compound  symmetry  case  theory  remark  result
rhombohedral CrCl₃  #148  sheet, 2L  rev-vdW-DF2  -  maximum site-projected spin moment 2.843 Bohr magnetons
monoclinic Sc₂TiSiO₇  #8  -  rev-vdW-DF2+U  -  theoretical minimum direct energy gap 4.189 eV
orthorhombic CeNi₂GaP  #42  -  DFT-PBEsol  -  D(E) averaged from about 0.4 eV below to about 0.4 eV above EF 1.645 states/eV per atom
hexagonal KCaCO₃F (11-20) surface  #187  7.7 Å thick film  HSE06@PBE  -  EA 1.59 eV
rhombohedral ordered ZnS₀.₈Se₀.₂ (11-20) surface  #160  3.9 Å thick film  DFT-PBE  -  γ_surf 0.28 J/m2
trigonal Ga₄PN₃  #156  -  PET-OMAD-S (machine-learned potential)  -  formation enthalpy -0.38 eV atom⁻¹
monoclinic ordered TiSi₀.₅Ge₀.₅ (010) surface  #12  7.3 Å thick film  PET-MAD-S 1.6 (machine-learned potential)  -  γ_surf 1.58 J/m2
rhombohedral VWCN (11-20) surface  #160  6.1 Å thick film  DFT-r2SCAN  doubtful: it includes the strain energy of another functional's geometry  γ_surf 2.26 J/m2
orthorhombic ReMoP₂I₂  #26  -  r2SCAN+D3(BJ)  -  density 7.390 g/cm3; mean nearest-neighbor separation 2.478 Å; a 3.446 Å; b-axis length 12.60 Å; lattice constant c 6.187 Å; avg. distance from Re to its 8 NNs 2.701 Å
TaN  -  (11-20) film, around 7 angstroms thick, outermost tantalum swapped out for vanadium  DFT-PBEsol  -  magnetic moment per atom 0.32 Bohr magnetons per atom
monoclinic ZrGeO₄ (100) surface  #12  11.2 Å thick film  DFT-r2SCAN  -  γ_surf 0.67 J/m2
Heusler TiAlRu₂  -  -  PET-OMAD-S (machine-learned potential)  -  average volume per atom 13.6 Å^3/atom
hexagonal ordered Mg₀.₅Zn₀.₅Se (10-10) surface  #186  3.6 Å thick film  DFT-PBE  -  IP 5.96 eV
orthorhombic TlIn₃SbBi₃  #38  Zn atom occupying an In lattice site (4-fold site), 8.33% Zn doping  DFT-r2SCAN  -  D(E) averaged from about 0.4 eV below to about 0.4 eV above EF 0.373 states/eV per atom
rhombohedral ordered Hf₀.₇₅Ti₀.₂₅N  #166  -  DFT-PBE  -  a 3.172 Å; lattice constant c 30.91 Å
beta-SbO₂ (001) surface  #15  3.9 Å thick film  PBE+D3(BJ)  -  work function φ 5.77 eV